We ran DFT (r2SCAN) on Cu2Hg2MnTi2 (space group I4/mmm, tetragonal) and found that its highest magnetic moment on any atom is 0.36 μB, its Js is 0.00 T and its absolute value of the spin polarization at EF is 0.00 %.

When Fe3ZnC (space group Pm-3m) is calculated with OFR2, the highest magnetic moment on any atom is 1.35 μB, the Js is 0.91 T, the absolute value of the spin polarization at EF is 82 % and the energy of the lowest non-ferromagnetic order relative to the ferromagnetic state is 5 meV per magnetic atom.